Calculated properties

According to r2SCAN, Ge-substituted InGaZnO₄ (R3m, 25% of the In sublattice, 3.1×10²¹ cm⁻³) (crystal with separate Ga and Zn layers, neutral dopants in a periodic supercell, undoped r2SCAN lattice parameters, without SOC) (remark: the same calculation in HSE06 missed its lab check) has a Moss–Burstein shift from rigid-band filling of the pure host to the same electron concentration of 1.984 eV, an optical effective mass m*_opt from rigidly filling the undoped host's conduction band with as many electrons of 0.659 mₑ and a bare plasma frequency ωp of the pristine host under rigid-band n-type doping to the same carrier density of 2.53 eV.
According to r2SCAN, W-substituted InGaZnO₄ (R3m, 25% of the In sublattice, 3.1×10²¹ cm⁻³) (crystal with separate Ga and Zn layers, neutral dopants in a periodic supercell, undoped r2SCAN lattice parameters, without SOC) (remark: the same calculation in HSE06 missed its lab check; dopant states pin the Fermi level, so the carrier count is an estimate) has a Moss–Burstein shift from rigid-band filling of the pure host to the same electron concentration of 0.921 eV, an optical effective mass m*_opt from rigidly filling the undoped host's conduction band with as many electrons of 0.375 mₑ and a bare plasma frequency ωp of the pristine host under rigid-band n-type doping to the same carrier density of 1.54 eV.
According to r2SCAN, InAs (F-43m) with Mg on 3.12% of the In sites (5.6×10²⁰ cm⁻³) (periodic array of neutral dopants, at the undoped r2SCAN+rVV10 lattice, no spin-orbit coupling) (remark: the same calculation in HSE06 missed its lab check) has a BM shift (undoped host, RBA, same hole density p) of 0.396 eV, a Drude effective mass for an equal density of holes in the rigid bands of the undoped host of 0.473 mₑ and an unscreened Drude plasma frequency of the pure host with equivalent rigid-band hole doping of 1.27 eV.
At the TASK on r2SCAN geometries level, Be-doped GaN (P63mc, 2.78% of Ga sites substituted, 1.2×10²¹ cm⁻³) (neutral dopants arranged periodically, fixed undoped r2SCAN cell, without spin-orbit interaction) (remark: the same calculation in HSE06 missed its lab check) shows a BM shift (undoped host, RBA, same hole density p) of 0.279 eV, a Drude effective mass for an equal density of holes in the rigid bands of the undoped host of 1.40 mₑ and an unscreened Drude plasma frequency of the pure host with equivalent rigid-band hole doping of 1.10 eV.